formula & symmetry & case & method & result \\
\hline
Cs$_{2}$PbO$_{2}$F$_{2}$ & I4/mmm & - & r²SCAN+rVV10 & ΔE$_{f}$ -2.05 eV atom⁻¹ \\
MnPd$_{2}$O$_{6}$ & Pm & - & r²SCAN+U & energy above the lowest-energy combination of other phases 38 meV/atom \\
Li$_{2}$PtO$_{2}$ & C2/m & - & DFT-r2SCAN & crystallographic density D$_{x}$ 7.58 g cm⁻³; energy above the lowest-energy combination of other phases 103 meV/atom; energy of cohesion 4.30 eV atom⁻¹ \\
Tl$_{3}$As$_{2}$Cl$_{9}$ & P$\bar{1}$ & no spin & r²SCAN+rVV10 & crystallographic density D$_{x}$ 4.46 g cm⁻³; energy of cohesion 2.78 eV atom⁻¹ \\
RbCuSe & P63/mmc & - & DD-r²SCANH with spin-orbit coupling & theoretical energy gap 1.43 eV \\
Li7B2 & P-6m2 & - & DFT-r2SCAN & G-modulus 15 GPa; Young's modulus E 37 GPa \\
RhVO$_{4}$ & Pnc2 & - & DFT-r2SCAN & electronic part of the relative permittivity at the r²SCAN level 14.11 \\
Ca$_{6}$NiZnSn & Immm & - & DFT-r2SCAN & volume 29.4 Å^3/atom \\